{"compound": "the reaction CH3CH* + O* → CH3C* + OH* on Ir(211)", "method": "rev-vdW-DF2", "C-H separation at the saddle point for the dissociating bond [Å]": 1.36, "H-O bond length in the transition state (forming bond) [Å]": 1.26, "rigid-slab imaginary frequency at the first-order saddle point, given as a positive number [cm⁻¹]": 1586, "net atomic Bader charges summed over the adsorbate in the transition state [e]": -0.75, "zero-point energy correction to the forward activation energy [eV]": -0.14}
{"compound": "gas-phase dissociative electron attachment e⁻ + IrCp(CO)(N2) → Ir(CO)(N2)⁻ + Cp", "method": "B2GP-PLYP-D3(BJ)//ωB97X-D3(BJ)", "remark": "not checked against measurements", "0 K thermochemical threshold energy [eV]": 1.83}